First-principles data

DFT-LDA gives cubic ordered Ba0.75Sr0.25S [Pm-3m] (remark: doubtful: it includes the strain energy of another functional's geometry) a mixing energy relative to BaS and SrS in the Fm-3m structure of 25.09 meV per atom.